DFT results

NiFe2Cl8 [C2/m] by r2SCAN+U+rVV10 shifted to the HSE06 gap => refractive index at long wavelengths 1.91, electronic permittivity 3.64, refractive index at 589 nm 2.00, birefringence at long wavelengths 0.155, birefringence at 589 nm 0.203, Abbe number 12
Mg4Ag2Al [R-3m] by r2SCAN => permittivity at 633 nm (ε1) -22, permittivity at 633 nm (ε2) 34
ordered K0.75Na0.25Br [Cmmm] by r2SCAN+SOC => r2SCAN gap with the coupling 4.86 eV
C9H7I2Mo [P-1] by HSE06 => calculated band gap 2.03 eV
MnNiZn2 [Fm-3m] by r2SCAN+SOC => orbital moments (spins along a, Mn) 0.007 μB, orbital moments (spins along a, Ni) 0.015 μB
Fr2AgScBr6 [Fm-3m] by r2SCAN+rVV10 => elastic constant (C11) 47.0 GPa, elastic constant (C12) 20.8 GPa, elastic constant (C44) 12.1 GPa
SrAg2SeS [I4cm] by r2SCAN+rVV10 => mean electron effective mass 0.25 electron masses
SOCl2 [P2_1/c] by HSE06 => calculated least direct gap 4.85 eV, calculated band gap with spin-orbit coupling 4.84 eV
C6H4O2N2 [P-1] by r2SCAN+rVV10 => energy above hull 565 meV/atom, cohesive energy 4.99 eV/atom, density 1.62 g/cm³
SrMnRuAs2 [I-4m2] by HSE06 => calculated band gap 0.00 eV
Zr2Zn2Ga [Cmmm] by r2SCAN => formation energy -0.45 eV per atom
NiGa2Cl8 [C2/c] by r2SCAN+U+rVV10 => largest spin moment within a sphere 1.68 μB